Computed values

In11TiW12O48 (space group Cmmm) by hybrid DFT (HSE06) (remark: the magnetic order is undecided) -> magnetization M 0.01 μB/atom
monoclinic ZnH2C4O4 (space group C2/c), N at the O position (N_O) by the study of a defect (r²SCAN, along one configuration coordinate) -> Huang-Rhys factor of the defect 12.2, room-temperature linewidth of the acceptor emission band 0.64 eV
hexagonal Sc3O (space group P6_322) by DFT-PBEsol -> volume 17.3 A^3/atom
monoclinic Mg5Al7O16 (space group P2/m) by r²SCAN+rVV10 (remark: the magnetic order is undecided) -> max. atomic moment 0.14 μB, μ0M 0.04 T, magnitude of the spin polarization at the Fermi level 99 %
tetragonal AgCdAlTe3 (space group P-4) by hybrid DFT (HSE06) -> calculated E_gap 1.74 eV
Co2GaAl (space group P4/mmm) by DFT (r2SCAN) -> crystal density 7.75 g/cm³, signed distance to the hull of all other phases (positive above) -1 meV/atom, cohesive energy 4.34 eV/atom, DOS at the Fermi level 0.29 per eV per atom
monoclinic Mg2BN2Br (space group C2/c) by the study of doping limits (r²SCAN, against HSE06's band edges) -> n-type doping limit below the conduction band minimum -0.51 eV, E_pin(p-type) − E_VBM 2.09 eV
α-B2O3 (space group P3_121) by derived from HSE06, and from the study of self-trapping (r²SCAN+rVV10, with the carrier's self-interaction removed), with any spin-orbit correction -> calculated bandgap with any SOC correction, minus the depth of the hole polaron level 6.35 eV